Calculated properties

| Compound | Case | Method | Remark | Result |
|---|---|---|---|---|
| NH3(ads) → NH2(ads) + H(ads) on Ir(211) at a F precoverage of 14.6 nm⁻² | 1.09 nm² cell | RPBE//rev-vdW-DF2 | not checked against measurements; the layer rearranges into a lower form than its reference; the layer rearranges into a higher form than its reference, and a lower one may exist; the layer has a lower arrangement that the search missed | reaction energy relative to isolated adsorbed species, without coadsorbate interactions 2.31 eV |
| reaction Co(tmeda)Cl2* → CoCl2* + tmeda* on Si-terminated CoSi2(111) | tmeda: tetramethylethylenediamine | rev-vdW-DF2 | this method puts whole depositions too far uphill | reaction energy relative to isolated adsorbed species, without coadsorbate interactions -0.75 eV |
| HCOOH* → CHOH* + O* on Ru(0001) at a p-cymene precoverage of 0.6 nm⁻² | 1.59 nm² cell, cymene: p-cymene | optB88-vdW//rev-vdW-DF2 | not checked against measurements; an adsorbed state may be short-lived | reaction energy relative to isolated adsorbed species, without coadsorbate interactions -0.54 eV |
| the reaction Pt(CH3)(CO)* → Pt(CO)* + CH3* on Pt(111) | - | optB88-vdW//rev-vdW-DF2 | this method puts whole depositions too far uphill | reaction energy relative to isolated adsorbed species, without coadsorbate interactions -0.11 eV |
| reaction Sc(Me-amd)Cp2* + H* → Sc(Me-amd)(Cp)* + CpH* on Sc/Si-terminated ScSi(010) (axes c < a < b) | Me-amd: N,N'-dimethylacetamidinate | rev-vdW-DF2 | this method puts whole depositions too far uphill; an adsorbate's ring lies on the surface, and has nearly left its metal | reaction energy relative to isolated adsorbed species, without coadsorbate interactions 0.27 eV |
| (0001) face of beta-Si3N4 bearing 6.0 fluorine atoms and 6.0 NH groups per square nanometer | etch step (*N)2SiF2 + H2O(g) → (*N)SiF2(OH) + *NH (H2O breaking the Si-N back bond; once the site has reacted with 1 HF; the site also has a dative bond to *NH2), 1.50 nm² cell | rev-vdW-DF2//r2SCAN+rVV10 | not checked against measurements; other bonds change too | E(product) − E(separated reactants) -1.06 eV; reaction energy ΔE at the best site identified (product minus isolated reactants) -1.22 eV |
| reaction Al(C2H5)2(acac)* → Al(C2H5)(acac)* + C2H5* on Al/Cu-terminated η2-CuAl(001) (axes b < c < a) | acac: acetylacetonate | optB88-vdW//rev-vdW-DF2 | this method puts whole depositions too far uphill | reaction energy relative to isolated adsorbed species, without coadsorbate interactions -0.60 eV |
| NH + O → OH + N, all adsorbed, on Si-terminated HfSi(210) (axes b < c < a) | - | optB88-vdW//rev-vdW-DF2 | not checked against measurements | reaction energy relative to isolated adsorbed species, without coadsorbate interactions 1.07 eV |
| clean (10-10) face of ZnO in the wurtzite structure | etch step *OH + *OH → *O + H2O(g) (H2O forming from OH and a neighbouring OH; once the site has reacted with 2 HF), 1.34 nm² cell | RPBE//r2SCAN+rVV10 | not checked against measurements; the initial surface may have a lower form | reaction energy for infinitely separated products 1.79 eV; reaction energy, products adsorbed (before desorption) 0.46 eV |
| CH2C(O)O(a) → CHC(O)O(a) + H(a) on the Rh(100) facet | - | rev-vdW-DF2 | not checked against measurements | reaction energy relative to isolated adsorbed species, without coadsorbate interactions 0.18 eV |
| reaction Mo(N(CH3)2)2* → Mo(CH3NCH2)(N(CH3)2)* + H* on Mo/Si-terminated tetragonal MoSi2(110) | - | RPBE//rev-vdW-DF2 | this method puts whole depositions too far uphill | reaction energy relative to isolated adsorbed species, without coadsorbate interactions 0.15 eV |
| the reaction Al(N(CH3)2)(CH3)* → Al(N(CH3)2)* + CH3* on Al-terminated D023-ZrAl3(110) | - | rev-vdW-DF2 | this method puts whole depositions too far uphill | reaction energy relative to isolated adsorbed species, without coadsorbate interactions 0.66 eV |
| formation of SiH3* and H* from SiH4* on the Co/Si-terminated CoSi(100) slab at an initial coverage of 13.7 Si* per nm² | 1.17 nm² cell | optB88-vdW//rev-vdW-DF2 | not checked against measurements | reaction energy relative to isolated adsorbed species, without coadsorbate interactions -1.02 eV |
| HCHO* → HCO* + H* on acac-precovered Mo(110) (2.3 acac/nm²) | 1.75 nm² cell, acac: acetylacetonate | rev-vdW-DF2 | not checked against measurements; the layer rearranges into a higher form than its reference, and a lower one may exist; the layer has a lower arrangement that the search missed | reaction energy relative to isolated adsorbed species, without coadsorbate interactions -0.42 eV |
| a-SiO2 surface, F surface density 4.1 nm⁻² | etch step (*O)SiF3 + H(g) → *O• + SiHF3(g) (H• breaking the last Si-O back bond, from the Si side; once the site has reacted with 2 HF), at a site where one Si atom starts bonded to F at 1.56, F at 1.57, F at 1.57, O at 1.60 Å, 1.45 nm² cell | ωB97M-V//r2SCAN+rVV10 | not checked against measurements; one patch of a glass that a learned potential made; one site of one small amorphous model; other bonds change too; the surface is metastable, as it has a lower form | reaction energy from the separated reactants to the separated products 2.27 eV; reaction energy with products still adsorbed, relative to the separated reactants 1.77 eV; reaction energy of the product desorption step 0.50 eV |
| a-Si:H with 10 at.% H (H12Si108 model) | reaction Si-Si + CH3OH → Si-OCH3 + H-Si of one molecule with one Si-Si bond, at one 2.45 Å bond picked for a low transition state, with the attacked Si bonded to 1 H and 3 Si, and the leaving Si to 4 Si at angles of 109°, 119° and 122° to the bond | PBE0-D3(BJ) on r2SCAN+rVV10 geometries | the same calculation in r2SCAN+rVV10 missed its lab check on reaction energies; a learned potential made the glass; some cells of the glass have a lower form; includes a settling of the glass itself | energy change on reaction, starting from the free gas and the gas-free glass (negative when favoured) -2.01 eV |
| surface step Si3H8* → SiH3SiH2* + SiH3* on Si-terminated tetragonal WSi2(112) with a preadsorbed N(CH3)2 coverage of 4.0 nm⁻² | 1.24 nm² cell | r2SCAN+rVV10//rev-vdW-DF2 | not checked against measurements | reaction energy relative to isolated adsorbed species, without coadsorbate interactions -0.74 eV |
| (2×1) Ge(100) with one hydrogen atom chemisorbed on each atom of the surface dimers | etch step (*Ge)2(*GeH)Ge(NH2) + HCl(g) → (*Ge)2GeCl(NH2) + *GeH2 (HCl breaking the Ge-Ge dimer bond), 1.28 nm² cell | RPBE//r2SCAN+rVV10 | not checked against measurements | E(product) − E(separated reactants) 0.00 eV |
| vitreous In2O3 | reaction In-O + H2 → In-H + H-O of one molecule with one In-O bond, at one 2.11 Å bond picked for a low transition state, with the attacked In bonded to 5 O, and the leaving O to 4 In at angles of 105°, 109° and 121° to the bond | rev-vdW-DF2 on r2SCAN+rVV10 geometries | the same calculation in r2SCAN+rVV10 missed its lab check on reaction energies; a learned potential made the glass; other bonds change too; the search is unsure in glasses with a metal; reducing the cations instead may be far more favourable; the molecule falls apart with no barrier; the attacked bond doesn't fully break | energy change on reaction, starting from the free gas and the gas-free glass (negative when favoured) -0.11 eV |
| reaction Si(CH3)3(N(C(CH3)(NCH3))(CH3))* → Si(CH3)2(N(C(CH3)(NCH3))(CH3))* + CH3* on Ni(111) | - | rev-vdW-DF2 | not checked against measurements | reaction energy relative to isolated adsorbed species, without coadsorbate interactions -0.81 eV |
| vitreous InGaZnO4 | reaction In-O + HCl → In-Cl + H-O of one molecule with one In-O bond, at one 2.09 Å bond picked for a low transition state and for a low product, with the attacked In bonded to 5 O, and the leaving O to 1 Zn and 2 In at angles of 93° and 132° to the bond | rev-vdW-DF2 on r2SCAN+rVV10 geometries | the same calculation in r2SCAN+rVV10 missed its lab check on reaction energies; a learned potential made the glass; other bonds change too; the search is unsure in glasses with a metal; the molecule falls apart with no barrier; includes a lasting rearrangement of the glass | energy change on reaction, starting from the free gas and the gas-free glass (negative when favoured) -0.15 eV |
| reaction Al(C2H5)(EtCp)* → Al(EtCp)* + C2H5* on Al-terminated Ni2Al3(10-11) | - | r2SCAN+rVV10//rev-vdW-DF2 | this method puts whole depositions too far uphill; an adsorbate's ring lies on the surface, and has nearly left its metal | reaction energy relative to isolated adsorbed species, without coadsorbate interactions -0.18 eV |
| reaction Al(N(CH3)2)(Me-amd)* → Al(Me-amd)* + N(CH3)2* on Al/Cu-terminated θ-CuAl2(101) | Me-amd: N,N'-dimethylacetamidinate | optB88-vdW//rev-vdW-DF2 | this method puts whole depositions too far uphill | reaction energy relative to isolated adsorbed species, without coadsorbate interactions 0.29 eV |
| hydroxylated α-Al2O3(0001) with 15.3 bridging OH per nm² | reaction O-H* + Mg(EtCp)2 → O-Mg(EtCp)* + EtCpH (first ligand exchange), 1.37 nm² cell | HSE06-D3(BJ)//r2SCAN+rVV10 | not checked against measurements | reaction energy from separated reactants to separated products -1.52 eV; energy of the separated products relative to the separated reactants for the best site identified -1.64 eV; relative energy of the adsorbed product state before desorption (separated reactants = 0) -2.23 eV; energy cost of releasing the product molecule from the surface into the gas phase 0.71 eV |
| reaction Ni(CH3N(CH3)CH2C(CH3)O)* → Ni* + CH3N(CH3)CH2C(CH3)O* on Ni/Si-terminated NiSi(010) (axes b < a < c) | - | rev-vdW-DF2 | this method puts whole depositions too far uphill | reaction energy relative to isolated adsorbed species, without coadsorbate interactions -0.21 eV |